Calculated properties

* ilmenite-type ZnMnO3: r²SCAN+U magnetization M 0.6 μB per atom
* Ba6N3I2Cl (P-3m1): hybrid DFT (HSE06) calculated direct band gap 1.95 eV